Calculated properties

Task: estimate the SevenNet-0+D3(BJ) (machine-learned potential) result for orthorhombic SiS2 in Ibam (-4.5% biaxial strain in the (010) plane, other dimensions held).
Answer: total energy per atom referenced to zero strain 18.80 meV/atom and average in-plane stress (tensile positive) -3.210 GPa

Task: estimate the SevenNet-0 (machine-learned potential) result for NbCo$_{2}$Cu$_{3}$Al$_{2}$ in P3m1.
Answer: volume per atom 13.4 Å3/atom

Task: estimate the DFT (LDA) result for In$_{2}$HfSiO$_{7}$ in Cm (+1.6% uniaxial strain parallel to [001]).
Answer: calculated lowest direct band-gap energy E$_{dir}$ 2.668 eV

Task: estimate the HSE06+D3 result for In$_{2}$Te$_{2}$ClBr in Cm.
Answer: density 4.501 g/cm^3, average nearest-neighbor distance 2.553 Å, lattice parameter a 15.48 Å, b 4.364 Å, c 6.603 Å and conventional unit cell angle β 96.85 deg

Task: estimate the DFT-PBEsol result for Cu$_{2}$CrGeSe$_{4}$ in I$\bar{4}$2m (+1.5% equibiaxial strain in (001)).
Answer: out-of-plane strain ε$_{⊥}$ for the (001) orientation -2.380 %

Task: estimate the DFT-r2SCAN result for AlB$_{4}$N$_{5}$ in I$\bar{4}$ (+3% uniaxial strain parallel to [001]).
Answer: calculated electronic band gap 4.27 eV

Task: estimate the HISS result for CaNi$_{2}$GeSi in P4/nmm.
Answer: elastic modulus C$_{44}$ 61.19 GPa, Poisson's ratio (Voigt–Reuss–Hill average) 0.296, aggregate compressional wave velocity V$_{P}$ 5.836 km s⁻¹, shear sound speed (polycrystalline) 3.143 km s⁻¹ and Debye characteristic temperature from elastic data 420.3 K

Q: What does DFT-r2SCAN give for Cu$_{3}$AsCl$_{3}$ in Pm?
A: The calculated electronic band gap is 0.00 eV.